- Na4PuO4 in C2/m, monoclinic: r2SCAN meta-GGA hole eff. mass (17° from ab-plane normal) 7.4 m0
- C8H8BrClO in P21/c, monoclinic: r2SCAN+rVV10 m*h,b 13 m0, hole eff. mass (6° from ab-plane normal) 19 m0, hole band mass in a direction inclined at 6° to [100] 40 m0
- K3TiCl7 in Cm, monoclinic: r2SCAN+rVV10 mh* along [101] 1.8 m0
- LaFe2SnO6 in P1, triclinic: r2SCAN+U hole mass 18° off [011] 7.1 m0, hole mass 6° off [11−1] 16 m0, hole mass 24° off [111] 39 m0
- Cs2LiAl3F12 in R-3m, rhombohedral: r2SCAN meta-GGA mh* (ab plane) 14 m0, c-axis hole effective mass 10 m0
- Tl2Cu2SnBr6 in C2/m, monoclinic: r2SCAN+rVV10 m*h,b 1.6 m0, hole mass 14° off the c-axis 1.7 m0, hole effective mass at 14° from the a* axis 3.1 m0
- KAg(NO3)2 in P21/c: r2SCAN meta-GGA m*h,b 6.2 m0, hole band mass in a direction inclined at 2° to [100] 13 m0
- Na2Cu2NpSe4 in C2/m, monoclinic: r2SCAN meta-GGA m*h,b 0.36 m0, hole mass 2° off [10−1] 5.8 m0, hole eff. mass (24° from ab-plane normal) 13 m0
- C14H16O2Pd in C2221: r2SCAN+rVV10 c-axis hole effective mass 2.9 m0, m*h,b 22 m0
- SrYAl3O7 in Cmm2: r2SCAN meta-GGA c-axis hole effective mass 2.8 m0, m*h,b 7.3 m0
- RbBe4P3 in P4/mmm: r2SCAN meta-GGA mh* (ab plane) 0.29 m0, c-axis hole effective mass 7.5 m0
- 24R-SiC in R3m: r2SCAN meta-GGA mh* (ab plane) 1.1 m0, c-axis hole effective mass 1.8 m0 [measured: SiC (4H, P63mc): hole mass = 0.66 m_e (in the basal plane), hole mass = 1.75 m_e (along c, uppermost valence band, optically detected cyclotron resonance)]